Calculated properties

reaction Mo(C6H6)2* → Mo(cyclo[CCHCHCHCHCH])(C6H6)* + H* on Mo(110) precovered with 9.1 NH per nm², 1.75 nm² cell
functional: harmonic transition-state theory on r2SCAN+rVV10//rev-vdW-DF2
remark: the same calculation in rev-vdW-DF2 missed its lab check on clean surfaces' barriers; the barrier may be too high, as the path starts above the reactants' lowest state; the layer rearranges into a higher form than its reference, and a lower one may exist; any barrier to entering the layer is left out; may be too fast, as any rise to the separated fragments isn't counted
log10 γ (reaction probability per gas-phase collision with the surface, no blocking by the layer, 300 °C): 0.0

CH₃OH* dissociation to CH₂OH* and H* on the Ru(0001) surface with 1.3 preadsorbed EtCp ligands per nm², 1.59 nm² cell
functional: harmonic transition-state theory on rev-vdW-DF2
remark: this method missed its lab check on clean surfaces' barriers; any barrier to entering the layer is left out
log10 γ (reaction probability per gas-phase collision with the surface, no blocking by the layer, 300 °C): -4.0